With PET-OMat-S (machine-learned potential), we obtain for FeMnS3 (P21/m) a lowest Γ-point phonon frequency excluding acoustic modes (imaginary reported as negative) of 112.8 cm^-1.